First-principles data

NaNb2O4(PO4) (space group P212121) by r²SCAN shifted to the HSE06 gap -> onset of direct absorption at 1 per μm 4.19 eV, calculated onset above band gap 0.23 eV, onset of direct absorption at 10 per μm 4.63 eV, direct absorption at 589 nm 0.00 per μm, efficiency of an ideal solar cell 0.5 μm thick by direct absorption 0.0 %
monoclinic zirconium tetrabromide (space group P2/c) by r²SCAN+rVV10 shifted to the HSE06 gap -> onset of direct absorption at 1 per μm 3.91 eV, calculated onset above band gap 0.13 eV, onset of direct absorption at 10 per μm 4.05 eV, direct absorption at 589 nm 0.00 per μm, efficiency of an ideal solar cell 0.5 μm thick by direct absorption 0.1 %